Compound; Symmetry; System; Functional; Average DOS within approximately ±0.2 eV of the Fermi level [states/eV per atom]
orthorhombic HfWO4 (100); Pmn21; slab thickness = 7.6 Å; r2SCAN; 0.252
cubic Cd3Mg (111); Pm-3m; slab thickness = 5.1 Å; PBE; 0.353